{"formula": "V_O near the SiO₂/Ge(001) interface", "case": "distance to interface 2 = 2.8 Å, in a-SiO₂, Si coordination number 2", "xc": "HISS", "remark": "one site in one model; shallow levels aren't counted", "stable defect charge state q from VBM to CBM of Ge [e]": 0.00}
{"formula": "V_O near the Al₂O₃/Ge(001) interface", "case": "interface 2 between the lower (001) face of Ge and amorphous Al₂O₃, 6.0 Å into the Al₂O₃, 3 Al nearest neighbours", "xc": "TASK", "remark": "one site in one model; shallow levels aren't counted; includes a wider rearrangement of the stack; a lower structure may be missing", "stable defect charge state q from VBM to CBM of Ge [e]": 2}
{"formula": "Ge dangling bond (backed by two O and one Ge) with Sb in place of the Ge near the interface of GeO2 on Ge(001) (model 2)", "case": "1.2 Å deep in a-GeO₂, measured from interface 1", "xc": "r2SCAN", "remark": "one site in one model; shallow levels aren't counted", "stable defect charge state q from VBM to CBM of Ge [e]": 0.00}
{"formula": "interstitial oxygen near the HfO₂/Ge(001) heterointerface", "case": "7.2 Å into the Ge from interface 2, the lower (001) face of Ge against HfO2, bonded to 2 Ge at charge 0", "xc": "TASK", "remark": "one site in one model; shallow levels aren't counted", "stable defect charge state q from VBM to CBM of Ge [e]": 0.00}